U$_{2}$HgO$_{7}$ in C2/m (gap: HSE06, wavelength: 589, thickness: 500) was studied in an independent-particle absorption spectrum with spin-orbit coupling (PBE, with HSE06's shift), where its Abbe number ν$_{d}$ with spin-orbit interaction included equals 8.8.